{"formula": "ferroelectric o-phase (Pca21) Hf0.5Zr0.5O2 (001) layer between two grounded Mo (110) contacts", "case": "8 cation planes thick, ordered alloy, bcc Mo strained to fit the film, abrupt single-domain model, polarization counted from cubic fluorite, polarized from bottom to top, with one O vacancy between cation planes 7 and 8 from the bottom, on a site that is fourfold in the bulk, one per 79 Å², neutral cell, planes counted from the interface that the polarization points away from", "xc": "r²SCAN+rVV10", "remark": "not checked against measurements", "defect-induced band shift relative to the Fermi level in cation plane 7 [eV]": 0.13, "defect-induced band shift relative to the Fermi level in cation plane 8 [eV]": 0.15}
{"formula": "clean TiN(100)", "case": "HfCl4 adsorbed on a full inhibitor layer of aniline (bound by aniline → C6H6N* + ½ H2; 4.5 per nm²), less one molecule per cell,, in-plane cell area 1.78 nm², pressure of the gas 10 Pa", "xc": "transition-state theory on r²SCAN+rVV10", "remark": "not checked against measurements; with estimated vibrations", "log10 of the equilibrium fractional coverage by the intact molecule, ignoring reactions (250 °C)": -6.8}
{"formula": "vacant O site in amorphous In–Ga–Zn oxide (In:Ga:Zn = 1:4:1)", "case": "simulation cell of 174 atoms, sample ID 1, Fermi level at the conduction band bottom, energies vs. ½O2", "xc": "HSE06 (relaxed in HSE06)", "remark": "a learned potential made the glass; not checked against measurements; corrected for the glass's own relaxation", "formation energy at the most stable site (charge 0) [eV]": 2.78}
{"formula": "(NH2 + H)/AlN(10-10) at full coverage (one NH2 atop each surface Al, one H atop each surface N)", "case": "band of the scissor of NH2 bonded to Al (4 modes per cell) at the reacting site after the step N-H* + HfCl4 → N-HfCl3* + HCl, 0.9 nm² surface cell", "xc": "HSE06-D3(BJ)", "remark": "not checked against measurements; the product may have lower forms", "infrared intensity (per cell, field normal to the surface) [km/mol]": 41}
{"formula": "complex of BCl2I with AlClI2 formed when BCl3 and AlI3 exchange ligands in the gas phase", "case": "multiplicity = 1", "xc": "r²SCAN-D4//ωB97X-D3(BJ)", "remark": "not checked against measurements", "enthalpy at 298 K relative to the separated reactants [kJ/mol]": -13.4}
{"formula": "low-density amorphous InGaZnO4 (5.24 g/cm³)", "case": "In atom (bonded to 5 O; 3.00 Å from the defect) at an O vacancy holding two H (charge 0; as two H on metals; the missing O was bonded to 2 Ga and 1 Zn; nearest metals Zn at 1.7 Å, Ga at 2.0 Å, Ga at 2.7 Å, Zn at 2.8 Å and Zn at 3.5 Å)", "xc": "DFT (r2SCAN)", "remark": "such values missed their lab check, which had only other elements; a learned potential made the glass; includes a lasting rearrangement of the glass", "quadrupole coupling C_Q of ¹¹⁵In [MHz]": 231, "field-gradient asymmetry η": 0.61}
{"formula": "Ge DB with Ge_2O backbonding near the HfO2/Ge(001) interface", "case": "0.3 Å from the bottom HfO2/Ge(001) interface (interface 2), on the Ge side", "xc": "hybrid DFT (HSE06)", "remark": "one site in one model", "net spin moment (charge state +1) [μB]": 0.00, "length of the Ge atom's shortest bond, to O (charge state +1) [Å]": 1.81, "intrinsic atomic orbital (IAO) charge of the Ge atom (charge state +1) [e]": 0.76}
{"formula": "In2O3(111) (bixbyite, hydroxylated, bridging OH: 3.4 nm⁻²)", "case": "O atom (in ClMoO2; bonded to Mo, and to In of the surface; one of 2 alike) of the adsorbed product of the step O-H* + MoO2Cl2 → O-MoO2Cl* + HCl, adsorbed at a surface density of 0.56 × 10¹⁴ per cm²", "xc": "r²SCAN on r²SCAN+rVV10 geometries", "remark": "the product may have lower forms; less sure, as electrons probably drifted into a level that the hole pulls down", "Bader charge of O (with the core hole, counting its charge) [e]": -0.61, "adsorbate's gain of Bader electrons with the core hole (which overstates the charge transfer)": 0.36}
{"formula": "bare Ru(0001)", "case": "reacted Pt(MeCp)Me3 (split into C2H6Pt (on Ru), C6H7 (on Ru) and CH3 (on Ru)), coverage 0.99 per nm²", "xc": "r²SCAN on r²SCAN+rVV10 geometries", "remark": "other products may be lower", "work function with the adsorbate [eV]": 4.02}
{"formula": "diamond cubic Si", "sg": "Fd-3m", "case": "Re interstitial defect, μ_tot(q = +1) = 0 μB, μ_tot(q = 0) = 1 μB", "xc": "DFT (r2SCAN)", "remark": "from an extrapolated curve; such barriers missed their lab check, and real ones can be far lower", "classical capture barrier from the configuration-coordinate curves (electron capture at charge +1) [eV]": 0.86}
{"formula": "bare amorphous Al2O3", "case": "reaction Hf(MeCp)2Me(OMe) → Hf(MeCp)2(OMe)* + Me* (Hf(MeCp)2Me(OMe) = methoxo(methyl)bis(methylcyclopentadienyl)hafnium), 1.11 nm² cell, gas at 10 Pa", "xc": "transition-state theory on rev-vdW-DF2//r²SCAN+rVV10", "remark": "this method missed its lab check on sticking probabilities; no saddle was found; one patch of a glass that a learned potential made; the adsorbed molecule has a nearly broken bond", "log10 of the forward rate per site in s⁻¹, ignoring the reverse reaction (250 °C)": 4.1}
{"formula": "bare Mo(110)", "case": "surface Mo atom (bonded to 10 Mo, and to N of the adsorbate; 0.2 Å above the adsorbate-free surface's top heavy atom; one of 3 alike) beside intact adsorbed HfCp(NMe2)3, coverage 0.89 per nm²", "xc": "r²SCAN ΔSCF on r²SCAN+rVV10 geometries", "remark": "its lab check passed, but had no case like this", "core-level Mo 3d5/2 binding energy (from the Fermi level, calibrated to one measured line) [eV]": 227.86, "core-level Mo 3d5/2 binding-energy shift (relative to the substrate's own line) [eV]": -0.04, "initial-state part of the Mo 3d5/2 shift (relative to the substrate's own line) [eV]": 0.07, "final-state (screening) part of the Mo 3d5/2 shift (relative to the substrate's own line) [eV]": -0.11}
{"formula": "Ti2AlN", "sg": "P63/mmc", "case": "interstitial H, most stable site without zero-point energy, H next to 1 Al and 3 Ti, H taken from H2 gas", "xc": "DFT (r2SCAN)", "remark": "not checked against measurements", "solution energy (without zero-point energy) [eV]": 0.02}
{"formula": "the reaction IrH(PF3)4(g) + SiHCl3(g) + 1/2 H2(g) → IrSi(s) + 4 PF3(g) + 3 HCl(g)", "xc": "CCSD(T) with measured sublimation enthalpies and rev-vdW-DF2's formation energy of the solid", "reaction enthalpy at 298 K [eV]": 3.36}
{"formula": "gas-phase formation of RuHCl(CO)3 and SiH3SiH2Cl from RuCl2(CO)3 and Si2H6 via ligand exchange", "xc": "ωB97M-V//ωB97X-D3(BJ)", "Eckart tunneling factor at the highest transition state (100 °C)": 1, "Eckart tunneling factor at the highest transition state (200 °C)": 1, "Eckart tunneling factor at the highest transition state (300 °C)": 1, "Eckart tunneling factor at the highest transition state (400 °C)": 1}
{"formula": "TiSi2", "sg": "Cmcm", "case": "stoichiometric composition", "xc": "RPBE + transition-state theory with r²SCAN vibrations", "remark": "the same calculation in r2SCAN missed its lab check on diffusion in compounds; leaves out a mechanism that could be faster; a lower path may exist", "Arrhenius activation energy at 300 °C of the net-transport (not tracer) diffusivity of Ti (along c) [eV]": 3.80, "log10 of the net-transport (not tracer) diffusivity of Ti in cm²/s at 100 °C (along c)": -50.5, "log10 of the net-transport (not tracer) diffusivity of Ti in cm²/s at 300 °C (along c)": -32.6, "log10 of the net-transport (not tracer) diffusivity of Ti in cm²/s at 400 °C (along c)": -27.7}
{"formula": "hydrogen interstitial near the heterointerface of an amorphous Al2O3 film on amorphous InGaZn4O7", "case": "6.9 Å from interface 2 in a-InGaZn4O7, bonded to 1 O for q = +1 and to 1 In + 1 Zn for q = -1, EF at the VBM of a-InGaZn4O7, relative to H2 molecules", "xc": "DFT (r2SCAN)", "remark": "one site in one model; includes a wider rearrangement of the stack; not checked against measurements", "formation energy (charge +1) [eV]": -2.17}
{"formula": "surface reaction chain-C6(ads) → 2 CCC(ads) on the Si-terminated (10-12) surface of NbSi2", "case": "chain-C6: a chain of bare carbon atoms", "xc": "rev-vdW-DF2", "remark": "this method missed its lab check; the surface itself rearranges", "activation barrier from the adsorbed reactant [eV]": 1.67}
{"formula": "reaction RuCp2* → Ru(Cp)* + (Cp)* on Ru/Si-terminated CsCl-type RuSi(110)", "xc": "RPBE//rev-vdW-DF2", "remark": "this method puts whole depositions too far uphill", "reaction energy (each species adsorbed separately) [eV]": -0.01}
{"formula": "(101) surface of α-cristobalite SiO2 with a single-silanol density of 4.9 nm⁻²", "case": "surface O atom (bonded to Si, and to Hf of the adsorbate; 0.1 Å above the adsorbate-free surface's top heavy atom) beside the adsorbed product of the step O-Hf(MeCp)2(OMe)* + NH3 → O-Hf(MeCp)2(NH2)* + MeOH (earlier: Hf(MeCp)2Me(OMe) binds at O-H and loses Me as CH4), adsorbed at a surface density of 0.61 × 10¹⁴ per cm²", "xc": "PBEsol ΔSCF on r²SCAN+rVV10 geometries", "remark": "its lab check passed, but had no case like this; the product may have lower forms", "core-level O 1s binding energy (from the vacuum level of the adsorbate-free surface, calibrated to one measured line) [eV]": 536.37, "core-level O 1s binding-energy shift (relative to the substrate's own line) [eV]": -1.57}
{"formula": "a-In–Ga–Zn–O with cation ratio In:Ga:Zn = 4:2:3", "case": "O atom (of a hydroxyl; neighbours Zn at 2.03 Å (which has 4 O), Zn at 2.05 Å (5 O), In at 2.26 Å (5 O); H at 0.979 Å; 0.98 Å from the defect) at interstitial H (charge +1; as a hydroxyl; nearest metals Zn at 2.3 Å, Zn at 2.4 Å, Zn at 2.4 Å, In at 2.5 Å and Ga at 3.0 Å)", "xc": "r²SCAN with half a core hole", "remark": "such values missed their lab check; a learned potential made the glass", "shift of the onset of the O K-edge absorption (relative to the same atom without the defect) [eV]": 2.49, "shift of the centroid of the O K-edge absorption (relative to the same atom without the defect) [eV]": 1.23}
{"formula": "bare W(110)", "case": "ordered monolayer of the thiol C12H26S (R-SH → RS* + ½ H2, R = dodecyl), 4.72 molecules per nm², 1 per cell", "xc": "optB88-vdW on rev-vdW-DF2 geometries", "remark": "not checked against measurements; noisy by about 0.05 eV", "work function of the uncoated surface [eV]": 5.07}
{"formula": "the reaction 2 NiAl(s) + Al(CH3)3(g) → Ni2Al3(s) + 3/4 C(s) + 9/4 CH4(g)", "xc": "rev-vdW-DF2", "remark": "this method missed its lab check, putting depositions too far uphill", "electronic reaction energy [eV]": -1.76, "reaction free energy with each gas at 1 bar (200 °C) [eV]": -2.04, "reaction free energy with each gas at 1 bar (300 °C) [eV]": -2.10, "reaction free energy with each gas at 1 bar (400 °C) [eV]": -2.16}
{"formula": "tetragonal (P42/nmc) HfO2", "case": "stress-free", "xc": "r²SCAN+rVV10", "mean Bader charge of Hf [e]": 2.74, "mean Bader charge of O [e]": -1.37}